r²SCAN+rVV10 run on SiTeSe (P21/c) finished: density = 4.23 g cm⁻³, energy above the lowest-energy combination of other phases = 16 meV atom⁻¹, crystal binding energy relative to isolated atoms = 3.62 eV/atom
r²SCAN+U+rVV10 run on BiV3O6 (P21/c) finished: density = 6.74 g cm⁻³, energy above the lowest-energy combination of other phases = 32 meV atom⁻¹